Computed values

With r2SCAN+rVV10, we obtain for PbTiO4 (Pbca, #61) a theoretical band gap of 1.57 eV.

Calculations on Zn3FeO4 (Pm, #6) with r2SCAN+U yield a mass density of 5.46 g/cm³ and an energy above the convex hull of competing phases of 25 meV/atom.

Calculations on HfMo (Pm-3m, #221) (spin-paired calculation) with r²SCAN yield an atomic volume of 18.1 A^3/atom.

With r²SCAN, we obtain for Cr5B4 (Pnma, #62) a mass density of 6.30 g/cm³, an energy above the convex hull of competing phases of 88 meV/atom, a cohesion energy of 4.98 eV atom⁻¹ and a density of states at the Fermi level of 0.61 per eV per atom.

Calculations on Mn2O(PO4) (C2/c) with r2SCAN+U yield a mass density of 3.97 g/cm³.

Calculations on ZnSc2S4 (Fd-3m, #227) with r2SCAN, of the electrons alone, at long wavelengths yield a refractive index of 2.605 and a birefringence δ of 0.000.

Calculations on BaCu2Te2 (I4/mmm) with r2SCAN+rVV10 (remark: with spin-orbit coupling) yield an energy above the convex hull of competing phases of 72 meV/atom.

With r2SCAN+rVV10, we obtain for Y2Mn2Te5 (C2/m, #12) a ΔHf of -1.16 eV atom⁻¹.

Calculations on LiAl(CO3)2·10H2O (P-1, #2) with r2SCAN+rVV10 yield an atomic volume of 7.2 A^3/atom.

With r²SCAN, we obtain for the (001) surface of Y2CrNiSi4 (Pmmn) a surface energy of 1.51 J/m^2.

With r²SCAN, we obtain for BeB2O4 (Pc, #7) (gap: HSE06, wavelength: 589, thickness: 500) a theoretical Kane energy parameter of the lowest vertical band-to-band transition of 0.02 eV.

Calculations on CaCN2 (R-3m, #166) with r²SCAN yield a magnetization M of 0.00 μB per atom.